Calculated properties

* Ta-V-Nb compound TaV$_5$Nb (#2), 20 GPa: DFT-HSE06 electronic DOS in a window of about ±0.4 eV centered on the Fermi energy 1.055 states/eV per atom
* Au6In5Bi (R32), +4.5% uniaxial strain along [1-100], other dimensions held: r2SCAN+SOC electronic DOS in a window of about ±0.4 eV centered on the Fermi energy 0.379 states/eV per atom
* Ba$_3$Ta$_2$CrO$_9$ (barium tantalum chromium oxide) (#164), [0001] axis strained uniaxially by +1%: r2SCAN+rVV10 electronic DOS in a window of about ±0.4 eV centered on the Fermi energy 0.138 states/eV per atom, spin polarization around the Fermi energy -68.38 %, largest on-site spin moment 2.310 μB, ΔE vs. the undeformed cell 1.096 meV per atom, tension-positive uniaxial stress 2.640 GPa
* Ru$_4$O$_5$ (ruthenium oxide) (#63): r2SCAN+rVV10 electronic DOS in a window of about ±0.4 eV centered on the Fermi energy 0.758 states/eV per atom
* Sc$_2$NiC$_4$ (scandium nickel carbide) (#72): DFT-r2SCAN electronic DOS in a window of about ±0.4 eV centered on the Fermi energy 0.242 states/eV per atom
* Sr$_2$CaRhS$_6$ (strontium calcium rhodium sulfide) (#14): DFT-r2SCAN electronic DOS in a window of about ±0.4 eV centered on the Fermi energy 0.443 states/eV per atom, G$_{Hill}$ 22.87 GPa, E$_{Hill}$ 60.92 GPa, ν$_{VRH}$ 0.332, aggregate compressional wave velocity V$_P$ 4.915 km s⁻¹, isotropic aggregate V$_S$ 2.467 km s⁻¹
* TiVO4 (Pmn21): DFT-r2SCAN electronic DOS in a window of about ±0.4 eV centered on the Fermi energy 0.248 states/eV per atom, spin polarization around the Fermi energy 99.97 %, G$_{Hill}$ 47.77 GPa, E$_{Hill}$ 119.5 GPa, largest on-site spin moment 0.918 μB, ν$_{VRH}$ 0.250
* Si$_5$S$_6$ (#12): AM05 electronic DOS in a window of about ±0.4 eV centered on the Fermi energy 0.300 states/eV per atom
* ScGeTe$_4$ (#36), 1.5 GPa: vdW-DF3-opt2 electronic DOS in a window of about ±0.4 eV centered on the Fermi energy 0.432 states/eV per atom
* Mo$_2$ZnO$_4$ (molybdenum zinc oxide) (#227), [110] axis strained uniaxially by -0.75%: DFT-r2SCAN electronic DOS in a window of about ±0.4 eV centered on the Fermi energy 0.493 states/eV per atom, ΔE vs. the undeformed cell 0.197 meV per atom, tension-positive uniaxial stress -0.684 GPa
* Rh-Pd-In compound RhPdIn$_2$ (#225): DFT-r2SCAN (remark: doubtful) electronic DOS in a window of about ±0.4 eV centered on the Fermi energy 0.520 states/eV per atom
* Ca-Mg-Al compound Ca$_3$MgAl$_{16}$ (#6): DFT-PBEsol electronic DOS in a window of about ±0.4 eV centered on the Fermi energy 0.453 states/eV per atom
* Hf$_2$IrPdSi$_2$ (hafnium iridium palladium silicide) (#26): DFT-HSE06 electronic DOS in a window of about ±0.4 eV centered on the Fermi energy 0.383 states/eV per atom
* BaOsGeO$_6$ (#162): DFT-r2SCAN electronic DOS in a window of about ±0.4 eV centered on the Fermi energy 0.792 states/eV per atom, ΔE relative to the P312 configuration 145.6 meV per atom
* W$_2$Mo$_2$P$_5$As$_3$ (#8): optB88-vdW electronic DOS in a window of about ±0.4 eV centered on the Fermi energy 0.224 states/eV per atom
* Pd-Co-Au-In compound PdCo$_6$Au$_2$In$_3$ (#156): DFT-PBEsol electronic DOS in a window of about ±0.4 eV centered on the Fermi energy 1.150 states/eV per atom, spin polarization around the Fermi energy -64.76 %, largest on-site spin moment 1.853 μB
* VSn$_3$Se$_8$ (vanadium tin selenide) (#164), (0001) in-plane biaxial strain of -1.5%: DFT (LDA) electronic DOS in a window of about ±0.4 eV centered on the Fermi energy 0.340 states/eV per atom, spin polarization around the Fermi energy 57.37 %, largest on-site spin moment 1.395 μB
* UTcC$_2$ (uranium technetium carbide) (#62), +3% shear deformation between [001] and [100]: DFT-PBEsol electronic DOS in a window of about ±0.4 eV centered on the Fermi energy 1.148 states/eV per atom, ΔE vs. the undeformed cell 4.992 meV per atom, shear stress τ 4.627 GPa
* Hf-Rh compound HfRh (#51), at the lattice parameters of NbRh: AM05 electronic DOS in a window of about ±0.4 eV centered on the Fermi energy 0.681 states/eV per atom
* Ti$_3$NbSi$_2$ (titanium niobium silicide) (#63): HSE12s electronic DOS in a window of about ±0.4 eV centered on the Fermi energy 0.426 states/eV per atom
* Fe$_2$Rh$_5$Si (iron rhodium silicide) (#55): SOGGA electronic DOS in a window of about ±0.4 eV centered on the Fermi energy 0.944 states/eV per atom, spin polarization around the Fermi energy -5.67 %, largest on-site spin moment 3.090 μB
* Mg3WAu12 (P4/mmm): DFT-HSE06 electronic DOS in a window of about ±0.4 eV centered on the Fermi energy 0.385 states/eV per atom
* URu4B (P6/mmm): TM electronic DOS in a window of about ±0.4 eV centered on the Fermi energy 1.275 states/eV per atom, spin polarization around the Fermi energy 14.68 %, largest on-site spin moment 1.775 μB
* Hf$_3$ZrSe$_3$Te$_5$ (#156), 4 GPa: optPBE-vdW electronic DOS in a window of about ±0.4 eV centered on the Fermi energy 0.277 states/eV per atom
* Sb$_4$SeS (#164), at the lattice parameters of Bi$_4$SeS: optPBE-vdW electronic DOS in a window of about ±0.4 eV centered on the Fermi energy 0.572 states/eV per atom
* Hf2Zr2C2SeS (P-6m2), P-6m2 order with 32% unlike pairs: DFT-HSE06 electronic DOS in a window of about ±0.4 eV centered on the Fermi energy 0.167 states/eV per atom
* PuB$_{12}$ (plutonium dodecaboride) (#225), [001] axis strained uniaxially by +3%: DFT-r2SCAN electronic DOS in a window of about ±0.4 eV centered on the Fermi energy 0.162 states/eV per atom, spin polarization around the Fermi energy 23.02 %, largest on-site spin moment 4.546 μB, ΔE vs. the undeformed cell 9.074 meV per atom, tension-positive uniaxial stress 12.23 GPa
* Ti-Co-Al compound Ti$_3$Co$_5$Al$_4$ (#25), (010) in-plane biaxial strain of +1.5%: DFT-PBEsol electronic DOS in a window of about ±0.4 eV centered on the Fermi energy 0.721 states/eV per atom, spin polarization around the Fermi energy -8.25 %, largest on-site spin moment 0.482 μB, ΔE vs. the undeformed cell 4.736 meV per atom, average of the two in-plane principal stresses (tension taken as positive) 3.729 GPa
* CrTe2 (C2/m), spins up-up-down: WC electronic DOS in a window of about ±0.4 eV centered on the Fermi energy 0.570 states/eV per atom, spin polarization around the Fermi energy 15.44 %, largest on-site spin moment 2.631 μB
* La5ZnPb3 (P63/mcm), +1.6% biaxial strain in the (0001) plane, other dimensions held: DFT-r2SCAN electronic DOS in a window of about ±0.4 eV centered on the Fermi energy 1.024 states/eV per atom, ΔE vs. the undeformed cell 6.798 meV per atom, average of the two in-plane principal stresses (tension taken as positive) 2.023 GPa
* SbSe$_2$ (#205): rev-vdW-DF2 electronic DOS in a window of about ±0.4 eV centered on the Fermi energy 0.779 states/eV per atom, energy relative to the C2/m phase 194.6 meV per atom
* Ba-Ga-Sn compound Ba$_5$Ga$_5$Sn (#187), (0001) in-plane biaxial strain of +3.6%: r2SCAN+D3(BJ) electronic DOS in a window of about ±0.4 eV centered on the Fermi energy 0.357 states/eV per atom, average of the two in-plane principal stresses (tension taken as positive) 0.872 GPa